First-principles data

At the r²SCAN+rVV10 with HSE06 band edges level, F replacing Se in orthorhombic BiSbSe3 (4c position, (x, y, z) = (0.37, 0.25, 0.56), growth chemical potentials minimizing the defect's E_form) (remark: further charges may be stable) shows a formation energy with Fermi level in mid gap of 0.35 eV.